Relaxed structures from a DFT study of these cases:
- bis(ethylcyclopentadienyl)ruthenium adsorbed on a full inhibitor layer of aniline (bound by aniline → C6H6N* + ½ H2; 4.0 per nm²) on Ru(0001), with a quarter layer of O in hcp hollows (2×2)
- the reaction Ru(EtCp)2 → C14H17Ru* + H* (by C-H scission, on the surface's metal atoms; Ru(EtCp)2 = bis(ethylcyclopentadienyl)ruthenium) at a full inhibitor layer of aniline (bound by aniline → C6H6N* + ½ H2; 4.0 per nm²) on Ru(0001), with a quarter layer of O in hcp hollows (2×2)
- the reaction Ru(EtCp)2 → C14H17Ru* + H* (by C-H scission, with the H going to the surface's O; Ru(EtCp)2 = bis(ethylcyclopentadienyl)ruthenium) at a full inhibitor layer of aniline (bound by aniline → C6H6N* + ½ H2; 4.0 per nm²) on Ru(0001), with a quarter layer of O in hcp hollows (2×2)
- the reaction [C6H6N]H* + Ru(EtCp)2 → [C6H6N]Ru(EtCp)* + EtCpH (Ru(EtCp)2 = bis(ethylcyclopentadienyl)ruthenium) at a full inhibitor layer of aniline (bound by aniline → C6H6N* + ½ H2; 4.0 per nm²) on Ru(0001), with a quarter layer of O in hcp hollows (2×2)
- bis(ethylcyclopentadienyl)ruthenium adsorbed on a full inhibitor layer of aniline (bound by aniline → C6H6N* + ½ H2; 4.0 per nm²), less one molecule per cell, on Ru(0001), with a quarter layer of O in hcp hollows (2×2)
- the reaction Ru(EtCp)2 → C14H17Ru* + H* (by C-H scission, on the surface's metal atoms; Ru(EtCp)2 = bis(ethylcyclopentadienyl)ruthenium) at a full inhibitor layer of aniline (bound by aniline → C6H6N* + ½ H2; 4.0 per nm²), less one molecule per cell, on Ru(0001), with a quarter layer of O in hcp hollows (2×2)
- the reaction Ru(EtCp)2 → C14H17Ru* + H* (by C-H scission, with the H going to the surface's O; Ru(EtCp)2 = bis(ethylcyclopentadienyl)ruthenium) at a full inhibitor layer of aniline (bound by aniline → C6H6N* + ½ H2; 4.0 per nm²), less one molecule per cell, on Ru(0001), with a quarter layer of O in hcp hollows (2×2)
- the reaction [C6H6N]H* + Ru(EtCp)2 → [C6H6N]Ru(EtCp)* + EtCpH (Ru(EtCp)2 = bis(ethylcyclopentadienyl)ruthenium) at a full inhibitor layer of aniline (bound by aniline → C6H6N* + ½ H2; 4.0 per nm²), less one molecule per cell, on Ru(0001), with a quarter layer of O in hcp hollows (2×2)

They can include metastable forms and reference structures, such as a clean host or a free molecule. Learned potentials proposed many of the starting structures, and made any amorphous part.

A slab (C50H54N6O7Ru113), relaxed in r2SCAN+rVV10 with the first 56 atoms held:
230
Lattice="14.2712 0 0 -7.1356 12.3592 0 0 0 30" pbc="T T F"
Ru 4.077 0.589 6
Ru 11.213 0.589 6
Ru -0.51 1.471 6
Ru 6.626 1.471 6
Ru 2.039 2.354 6
Ru 9.174 2.354 6
Ru 4.587 3.237 6
Ru 11.723 3.237 6
Ru 0 4.12 6
Ru 7.136 4.12 6
Ru 2.548 5.003 6
Ru 9.684 5.003 6
Ru -2.039 5.885 6
Ru 5.097 5.885 6
Ru 0.51 6.768 6
Ru 7.645 6.768 6
Ru -4.078 7.651 6
Ru 3.058 7.651 6
Ru -1.529 8.534 6
Ru 5.607 8.534 6
Ru 1.019 9.417 6
Ru 8.155 9.417 6
Ru -3.568 10.299 6
Ru 3.568 10.299 6
Ru -1.019 11.182 6
Ru 6.116 11.182 6
Ru -5.606 12.065 6
Ru 1.529 12.065 6
Ru 5.606 0.294 8.126
Ru 12.742 0.294 8.126
Ru 1.019 1.177 8.126
Ru 8.155 1.177 8.126
Ru 3.568 2.06 8.126
Ru 10.703 2.06 8.126
Ru -1.019 2.943 8.126
Ru 6.116 2.943 8.126
Ru 1.529 3.826 8.126
Ru 8.665 3.826 8.126
Ru 4.078 4.708 8.126
Ru 11.213 4.708 8.126
Ru -0.51 5.591 8.126
Ru 6.626 5.591 8.126
Ru 2.039 6.474 8.126
Ru 9.174 6.474 8.126
Ru -2.549 7.357 8.126
Ru 4.587 7.357 8.126
Ru 0 8.239 8.126
Ru 7.136 8.239 8.126
Ru -4.587 9.122 8.126
Ru 2.548 9.122 8.126
Ru -2.039 10.005 8.126
Ru 5.097 10.005 8.126
Ru 0.51 10.888 8.126
Ru 7.645 10.888 8.126
Ru -4.077 11.771 8.126
Ru 3.058 11.771 8.126
Ru 4.09 0.584 10.223
Ru -0.512 1.508 10.243
Ru 9.173 2.347 10.224
Ru 0.01 4.114 10.243
Ru 5.097 5.884 10.216
Ru 0.506 6.783 10.247
Ru -4.077 7.64 10.227
Ru 1.025 9.404 10.232
Ru 3.579 10.269 10.245
Ru 6.128 11.176 10.231
Ru 11.193 0.606 10.254
Ru 6.635 1.441 10.264
Ru 2.066 2.379 10.284
Ru 4.572 3.222 10.261
Ru 11.725 3.194 10.274
Ru 7.148 4.145 10.261
Ru 2.539 4.98 10.267
Ru 9.654 5.002 10.268
Ru -2.04 5.903 10.252
Ru 7.649 6.739 10.263
Ru 3.065 7.665 10.266
Ru -1.525 8.497 10.272
Ru 5.583 8.554 10.269
Ru 8.177 9.444 10.272
Ru -3.585 10.277 10.256
Ru -1.003 11.205 10.261
Ru -5.607 12.041 10.256
Ru 1.516 12.074 10.269
Ru 12.753 0.3 12.248
Ru 1.023 1.158 12.3
Ru 6.132 2.942 12.267
Ru 8.606 3.911 12.344
Ru 4.084 4.708 12.285
Ru 11.207 4.707 12.298
Ru -0.499 5.576 12.256
Ru 9.108 6.409 12.34
Ru 2.058 6.492 12.345
Ru 4.575 7.392 12.323
Ru 7.125 8.227 12.305
Ru -2.022 10.025 12.277
Ru 0.47 10.979 12.346
Ru 3.056 11.742 12.335
Ru -4.059 11.764 12.275
Ru 5.721 0.281 12.367
Ru 8.109 1.114 12.357
Ru 10.79 2.023 12.435
Ru 3.58 2.136 12.426
Ru -1.1 2.863 12.403
Ru 6.715 5.57 12.367
Ru -2.455 7.325 12.404
Ru -0.08 8.145 12.373
Ru 2.614 9.126 12.398
Ru -4.61 9.205 12.392
Ru 5.038 9.984 12.442
Ru 7.767 10.873 12.43
Ru 1.654 3.79 12.459
O 4.139 0.516 13.549
O 9.109 2.383 13.507
O -0.014 4.149 13.532
O -4.111 7.597 13.504
O 0.94 9.413 13.495
O 5.093 5.885 13.553
O 6.157 11.277 13.553
N 3.533 10.347 13.761
H 10.382 4.479 14.016
H 6.449 8.7 13.973
H 0.384 1.706 14.105
N 12.036 2.327 14.144
N 2.724 3.026 14.149
N -1.197 7.511 14.109
N -5.464 10.12 14.124
H -2.685 9.784 14.179
H -0.949 6.593 14.482
H 12.34 1.47 14.601
H 3.351 3.686 14.605
N 2.067 6.929 14.61
H 2.737 7.697 14.594
H -4.879 10.809 14.593
H 1.161 7.396 14.65
C 7.236 8.368 14.734
C 11.189 4.509 14.801
C 1.121 1.342 14.859
H 8.585 0.869 15.124
C 2.281 2.091 15.089
C 11.91 3.344 15.094
C 8.283 9.238 15.072
C -2.084 9.572 15.084
C -1.38 8.372 15.2
C 3.504 10.268 15.165
H 5.731 4.203 15.311
H 8.395 4.444 15.254
H 5.904 6.836 15.405
H 5.636 10.189 15.372
H 1.358 10.408 15.351
H 5.934 0.555 15.484
H 0.724 4.752 15.455
H 10.479 6.409 15.495
H 6.926 12.181 15.581
C -3.196 5.535 15.737
C 6.737 7.472 15.677
C 0.694 0.387 15.782
C 2.265 6.205 15.835
C 4.697 10.153 15.898
C 2.291 10.273 15.878
C 8.076 0.798 16.074
C 7.795 4.378 16.149
H -2.815 11.324 16.066
C 6.375 4.236 16.18
C 1.449 5.13 16.17
C -2.262 10.398 16.182
C 6.674 0.634 16.268
C 3.026 1.846 16.25
C -1.736 3.239 16.342
H 3.954 2.386 16.417
C -0.848 8.025 16.446
C 8.828 9.17 16.358
H 3.835 7.528 16.474
H -1.162 2.348 16.575
H -0.296 7.096 16.553
H -4.614 9.815 16.617
C 3.215 6.677 16.738
H 10.531 1.787 16.801
C 1.418 0.176 16.947
C -2.586 5.411 16.977
C 7.271 7.426 16.954
Ru 7.295 2.518 17.146
C 2.584 0.909 17.171
H 10.69 0.113 17.289
C 8.717 0.884 17.348
C -1.863 4.258 17.274
C 8.32 8.276 17.289
C 4.678 9.996 17.277
C 2.286 10.099 17.254
C 1.577 4.546 17.425
C -1.772 10.02 17.427
C 10.189 1.055 17.536
C 5.968 4.188 17.55
C 8.265 4.419 17.496
C -1.062 8.833 17.551
C 6.435 0.616 17.679
H 0.952 3.698 17.678
H -2.69 6.2 17.711
H 6.87 6.729 17.678
H -6.058 11.805 17.671
H 9.295 4.529 17.803
H 5.62 9.895 17.804
H 1.334 10.108 17.771
H 4.955 4.084 17.9
C 3.319 6.099 17.995
C 3.471 9.951 17.965
H 3.156 0.748 18.078
H 5.475 0.515 18.161
H -1.396 4.152 18.246
C 7.695 0.754 18.346
C 2.497 5.034 18.346
H 8.752 8.245 18.284
H -1.935 10.647 18.293
C 7.137 4.297 18.375
H -0.665 8.531 18.514
H 4.048 6.487 18.697
C 10.598 1.495 18.932
H 11.678 1.644 18.991
H 3.454 9.819 19.041
H 10.109 2.435 19.203
H 2.579 4.579 19.326
H 7.848 0.774 19.415
H 10.329 0.745 19.679
C 7.174 4.372 19.869
H 6.027 2.58 20.241
H 8.135 3.98 20.216
H 7.15 5.428 20.176
H 5.065 4.058 20.279
C 6.032 3.628 20.549
H 6.124 3.673 21.636

A slab (C50H54N6O7Ru113), relaxed in r2SCAN+rVV10 with the first 56 atoms held:
230
Lattice="14.2712 0 0 -7.1356 12.3592 0 0 0 30" pbc="T T F"
Ru 4.077 0.589 6
Ru 11.213 0.589 6
Ru -0.51 1.471 6
Ru 6.626 1.471 6
Ru 2.039 2.354 6
Ru 9.174 2.354 6
Ru 4.587 3.237 6
Ru 11.723 3.237 6
Ru 0 4.12 6
Ru 7.136 4.12 6
Ru 2.548 5.003 6
Ru 9.684 5.003 6
Ru -2.039 5.885 6
Ru 5.097 5.885 6
Ru 0.51 6.768 6
Ru 7.645 6.768 6
Ru -4.078 7.651 6
Ru 3.058 7.651 6
Ru -1.529 8.534 6
Ru 5.607 8.534 6
Ru 1.019 9.417 6
Ru 8.155 9.417 6
Ru -3.568 10.299 6
Ru 3.568 10.299 6
Ru -1.019 11.182 6
Ru 6.116 11.182 6
Ru -5.606 12.065 6
Ru 1.529 12.065 6
Ru 5.606 0.294 8.126
Ru 12.742 0.294 8.126
Ru 1.019 1.177 8.126
Ru 8.155 1.177 8.126
Ru 3.568 2.06 8.126
Ru 10.703 2.06 8.126
Ru -1.019 2.943 8.126
Ru 6.116 2.943 8.126
Ru 1.529 3.826 8.126
Ru 8.665 3.826 8.126
Ru 4.078 4.708 8.126
Ru 11.213 4.708 8.126
Ru -0.51 5.591 8.126
Ru 6.626 5.591 8.126
Ru 2.039 6.474 8.126
Ru 9.174 6.474 8.126
Ru -2.549 7.357 8.126
Ru 4.587 7.357 8.126
Ru 0 8.239 8.126
Ru 7.136 8.239 8.126
Ru -4.587 9.122 8.126
Ru 2.548 9.122 8.126
Ru -2.039 10.005 8.126
Ru 5.097 10.005 8.126
Ru 0.51 10.888 8.126
Ru 7.645 10.888 8.126
Ru -4.077 11.771 8.126
Ru 3.058 11.771 8.126
Ru 4.09 0.582 10.223
Ru 11.2 0.612 10.246
Ru -0.513 1.509 10.249
Ru 9.172 2.347 10.224
Ru 0.007 4.117 10.247
Ru 5.097 5.88 10.214
Ru -4.075 7.641 10.232
Ru 1.025 9.403 10.235
Ru 3.58 10.264 10.234
Ru 6.126 11.176 10.231
Ru 6.636 1.441 10.264
Ru 2.061 2.379 10.285
Ru 4.569 3.225 10.258
Ru 11.723 3.196 10.276
Ru 7.152 4.143 10.261
Ru 2.538 4.977 10.267
Ru 9.654 4.998 10.269
Ru -2.038 5.904 10.256
Ru 7.649 6.738 10.263
Ru 0.504 6.784 10.252
Ru 3.067 7.662 10.263
Ru -1.52 8.499 10.276
Ru 5.587 8.551 10.268
Ru 8.173 9.445 10.272
Ru -3.585 10.278 10.253
Ru -1.001 11.203 10.262
Ru -5.614 12.041 10.261
Ru 1.511 12.076 10.261
Ru 12.752 0.293 12.255
Ru 1.014 1.16 12.304
Ru 6.131 2.943 12.261
Ru 4.084 4.707 12.288
Ru 11.209 4.709 12.303
Ru -0.503 5.582 12.27
Ru 9.107 6.405 12.337
Ru 2.056 6.489 12.343
Ru 4.581 7.385 12.319
Ru 7.13 8.225 12.306
Ru -2.018 10.028 12.295
Ru -4.065 11.768 12.268
Ru 3.059 11.751 12.297
Ru 5.723 0.285 12.361
Ru 8.106 1.109 12.362
Ru 10.779 2.019 12.434
Ru 3.574 2.141 12.414
Ru -1.109 2.865 12.414
Ru 8.605 3.904 12.354
Ru 6.715 5.566 12.362
Ru -2.451 7.333 12.407
Ru -0.066 8.154 12.39
Ru 2.606 9.112 12.383
Ru -4.615 9.214 12.38
Ru 5.056 9.975 12.425
Ru 7.749 10.874 12.445
Ru 0.48 10.976 12.355
Ru 1.645 3.789 12.468
O 4.134 0.53 13.529
O 9.097 2.363 13.526
O -0.021 4.156 13.543
O -4.115 7.603 13.491
O 0.975 9.427 13.522
O 5.108 5.884 13.555
O 6.131 11.252 13.574
N 3.529 10.374 13.684
H 10.37 4.509 13.997
H -2.774 9.829 14.046
N 2.711 3 14.147
N -1.234 7.589 14.134
H 6.544 8.659 14.078
N -5.45 10.157 14.129
H 0.334 1.758 14.155
N 12.002 2.313 14.153
H 12.296 1.451 14.605
H 3.349 3.641 14.614
H -1.029 6.699 14.585
N 2.017 6.819 14.612
H -4.871 10.859 14.59
H 1.107 7.265 14.709
H 2.694 7.58 14.666
C 11.182 4.512 14.786
C 7.38 8.311 14.756
C -1.951 9.813 14.811
C 1.079 1.342 14.865
C 2.282 2.027 15.057
C 11.837 3.313 15.111
C -1.327 8.593 15.103
C 8.418 9.203 15.062
C 3.397 10.317 15.064
H 2.027 11.967 15.133
H 6.344 6.524 15.314
H 4.744 8.666 15.294
H -3.708 6.456 15.434
H -2.409 11.797 15.467
C 7.121 7.225 15.591
H 6.874 12.182 15.584
C -3.174 5.553 15.709
C 2.251 5.913 15.691
C -1.916 10.866 15.724
C 2.543 11.213 15.721
C 0.671 0.349 15.759
H 0.227 5.174 15.785
H 4.335 6.383 15.771
C 4.069 9.339 15.81
C 3.1 1.663 16.134
C 1.213 5.161 16.236
C 3.533 5.817 16.224
H 4.061 2.154 16.255
C -5.136 9.03 16.253
H 9.228 2.291 16.398
C 12.369 3.17 16.399
C -0.715 8.434 16.353
H -4.326 9.711 16.488
H -0.241 7.489 16.604
H 6.866 1.044 16.718
H 12.876 2.247 16.665
C 7.862 7.039 16.747
C 1.468 0.027 16.848
C -1.284 10.705 16.949
C 2.688 0.685 17.022
C -2.61 5.413 16.97
C 8.432 2.602 17.06
C 8.848 7.963 17.088
C 2.35 11.106 17.088
C 7.177 1.944 17.231
C 3.874 9.245 17.179
C -2 4.208 17.315
C 1.46 4.357 17.34
C 3.771 5.004 17.323
C -0.7 9.479 17.263
H 7.676 6.177 17.371
H -5.985 11.621 17.545
H 1.682 11.806 17.575
H 0.655 3.76 17.749
H 4.776 4.929 17.72
H -2.672 6.224 17.687
H 4.401 8.481 17.74
H -1.252 11.52 17.663
C 3.009 10.124 17.824
H 3.33 0.417 17.855
C 8.439 3.753 17.904
C 2.73 4.285 17.897
H 9.254 4.457 17.988
H 9.42 7.834 18.001
C 6.411 2.689 18.183
H -0.209 9.339 18.219
H -1.589 4.084 18.309
H 5.42 2.435 18.534
C 7.19 3.819 18.612
H 2.91 3.642 18.751
H 2.857 10.048 18.895
H 6.371 5.747 19.039
H 10.517 0.204 19.202
Ru 8.222 2.003 19.161
C 6.783 4.888 19.584
H 11.686 2.524 19.708
H 0.94 11.498 19.717
C 9.76 0.621 19.849
H 10.266 4.578 20.023
C 8.47 0.062 20.117
H 7.685 5.26 20.082
H 4.82 4.151 20.151
C 9.884 1.851 20.572
C 11.123 2.689 20.631
C 5.763 4.435 20.621
C 10.877 4.178 20.833
H -2.451 4.728 20.86
C 7.787 0.948 21.006
H 6.135 3.57 21.173
C 8.657 2.048 21.287
H 5.546 5.237 21.328
H 6.787 0.814 21.391
H 11.756 2.314 21.446
H 10.358 4.373 21.774
H 8.424 2.89 21.921

A slab (C50H54N6O7Ru113), relaxed in r2SCAN+rVV10 with the first 56 atoms held:
230
Lattice="14.2712 0 0 -7.1356 12.3592 0 0 0 30" pbc="T T F"
Ru 4.077 0.589 6
Ru 11.213 0.589 6
Ru -0.51 1.471 6
Ru 6.626 1.471 6
Ru 2.039 2.354 6
Ru 9.174 2.354 6
Ru 4.587 3.237 6
Ru 11.723 3.237 6
Ru 0 4.12 6
Ru 7.136 4.12 6
Ru 2.548 5.003 6
Ru 9.684 5.003 6
Ru -2.039 5.885 6
Ru 5.097 5.885 6
Ru 0.51 6.768 6
Ru 7.645 6.768 6
Ru -4.078 7.651 6
Ru 3.058 7.651 6
Ru -1.529 8.534 6
Ru 5.607 8.534 6
Ru 1.019 9.417 6
Ru 8.155 9.417 6
Ru -3.568 10.299 6
Ru 3.568 10.299 6
Ru -1.019 11.182 6
Ru 6.116 11.182 6
Ru -5.606 12.065 6
Ru 1.529 12.065 6
Ru 5.606 0.294 8.126
Ru 12.742 0.294 8.126
Ru 1.019 1.177 8.126
Ru 8.155 1.177 8.126
Ru 3.568 2.06 8.126
Ru 10.703 2.06 8.126
Ru -1.019 2.943 8.126
Ru 6.116 2.943 8.126
Ru 1.529 3.826 8.126
Ru 8.665 3.826 8.126
Ru 4.078 4.708 8.126
Ru 11.213 4.708 8.126
Ru -0.51 5.591 8.126
Ru 6.626 5.591 8.126
Ru 2.039 6.474 8.126
Ru 9.174 6.474 8.126
Ru -2.549 7.357 8.126
Ru 4.587 7.357 8.126
Ru 0 8.239 8.126
Ru 7.136 8.239 8.126
Ru -4.587 9.122 8.126
Ru 2.548 9.122 8.126
Ru -2.039 10.005 8.126
Ru 5.097 10.005 8.126
Ru 0.51 10.888 8.126
Ru 7.645 10.888 8.126
Ru -4.077 11.771 8.126
Ru 3.058 11.771 8.126
Ru 4.089 0.59 10.226
Ru 11.195 0.613 10.241
Ru -0.509 1.511 10.234
Ru 9.171 2.346 10.231
Ru 0.015 4.114 10.226
Ru -2.048 5.906 10.235
Ru 5.097 5.88 10.219
Ru 0.507 6.79 10.238
Ru -4.078 7.639 10.228
Ru 1.027 9.406 10.232
Ru 3.571 10.267 10.238
Ru 6.125 11.174 10.231
Ru -5.609 12.035 10.245
Ru 6.624 1.462 10.288
Ru 2.067 2.378 10.287
Ru 4.592 3.215 10.289
Ru 11.735 3.192 10.27
Ru 7.144 4.134 10.276
Ru 2.548 4.979 10.266
Ru 9.655 4.992 10.262
Ru 7.651 6.739 10.257
Ru 3.062 7.673 10.259
Ru -1.525 8.5 10.271
Ru 5.586 8.557 10.258
Ru 8.174 9.44 10.267
Ru -3.585 10.269 10.255
Ru -1.009 11.2 10.265
Ru 1.504 12.072 10.263
Ru 12.749 0.305 12.236
Ru -0.509 5.582 12.223
Ru 1.024 1.145 12.295
Ru 4.075 4.712 12.299
Ru 11.201 4.709 12.254
Ru 9.129 6.406 12.339
Ru 2.056 6.484 12.322
Ru 4.556 7.432 12.308
Ru 7.121 8.227 12.293
Ru -2.027 10.018 12.288
Ru 0.462 10.965 12.348
Ru -4.073 11.754 12.264
Ru 3.05 11.765 12.299
Ru 5.707 0.267 12.367
Ru 8.107 1.088 12.356
Ru 10.82 2.037 12.438
Ru 3.545 2.13 12.443
Ru -1.081 2.885 12.409
Ru 1.643 3.793 12.445
Ru 8.669 3.901 12.373
Ru 6.708 5.622 12.378
Ru -2.461 7.323 12.409
Ru -0.08 8.152 12.379
Ru 2.597 9.121 12.424
Ru -4.62 9.193 12.394
Ru 5.031 9.982 12.425
Ru 7.763 10.865 12.416
Ru 6.107 2.923 12.501
H 7.117 4.134 13.376
O 4.104 0.493 13.537
O 9.152 2.288 13.482
O 0.007 4.196 13.542
O 5.065 5.988 13.515
O -4.11 7.589 13.52
O 0.946 9.405 13.535
O 6.139 11.256 13.527
N 3.522 10.418 13.715
H 0.278 1.56 13.933
H 6.468 8.705 14.004
N -1.232 7.572 14.107
H -2.765 9.809 14.131
N -5.459 10.125 14.12
N 12.144 2.319 14.176
N 2.619 2.991 14.169
H -2.635 4.996 14.345
H 12.345 1.371 14.491
H 0.867 5.861 14.525
H -0.987 6.678 14.526
C 5.912 2.831 14.633
N 1.649 6.512 14.569
H 1.28 7.464 14.563
H -4.868 10.823 14.567
C 1.042 1.212 14.705
H 3.268 3.61 14.656
H 9.667 3.923 14.804
C 7.203 8.44 14.822
C -2.031 9.714 14.962
H 1.369 11.251 15.034
C 2.043 2.115 15.093
H 5.319 4.952 15.107
C -1.333 8.517 15.133
C 8.282 9.287 15.104
C 3.433 10.631 15.092
H 6.356 0.73 15.298
C 12.265 3.15 15.303
C -2.267 4.52 15.265
H 6.91 11.949 15.293
C 5.476 3.946 15.452
H 5.471 10.096 15.496
C 0.564 0.259 15.609
C 6.022 1.726 15.559
H 5.837 6.976 15.563
H 3.599 8 15.608
C 2.228 11.07 15.668
C 9.349 3.812 15.821
C 2.305 6.305 15.825
C 6.685 7.602 15.804
H -2.633 11.582 15.828
C 4.541 10.431 15.929
C -2.08 10.659 15.982
H 9.729 1.647 16.261
H 1.082 4.603 16.31
H 8.682 5.877 16.285
H -2.46 6.348 16.349
C 3.264 7.207 16.268
C 2.476 2.083 16.422
Ru 7.324 3.28 16.36
C -2.164 5.307 16.397
C -0.681 8.28 16.351
C 8.839 9.26 16.388
C 12.664 2.598 16.526
H -0.134 7.355 16.498
H 12.849 1.532 16.59
C 9.374 2.613 16.591
C 8.809 4.858 16.61
H -4.577 9.889 16.608
H 3.21 2.803 16.742
C 1.849 5.289 16.661
C 5.257 3.518 16.794
C 1.051 0.2 16.904
C 5.593 2.129 16.876
C 2.141 11.27 17.035
C 7.221 7.609 17.083
C -1.451 10.398 17.194
C 1.986 1.145 17.315
C 4.445 10.658 17.295
C 8.302 8.439 17.368
C -0.751 9.209 17.371
H 1.193 11.594 17.45
H 4.889 4.139 17.596
C -1.74 4.752 17.601
C 3.741 7.11 17.568
H -6.467 11.815 17.593
C -1.459 3.392 17.653
H 6.812 6.95 17.839
H 4.617 0.566 17.922
C 8.844 2.917 17.887
C 8.488 4.307 17.887
H 4.466 7.836 17.915
H 5.319 10.497 17.918
C 3.244 11.073 17.861
C 2.339 5.195 17.957
H -1.512 11.107 18.005
C 5.427 1.284 18.098
H 6.335 0.696 18.259
H 2.338 1.155 18.341
H -0.247 9.008 18.31
C 3.278 6.111 18.418
H 8.741 8.439 18.36
H -1.653 5.371 18.486
H -1.142 2.934 18.583
H 1.967 4.41 18.606
H 8.05 4.835 18.724
H 8.498 1.003 18.756
H 3.168 11.244 18.928
H 10.92 1.512 19.047
C 8.811 2.003 19.068
H 4.139 2.591 19.261
C 5.106 2.089 19.351
H 3.646 6.048 19.436
H 5.86 2.86 19.522
C 10.181 1.912 19.743
H 8.066 2.358 19.787
H 10.523 2.9 20.058
H 5.068 1.445 20.232
H 10.146 1.263 20.621
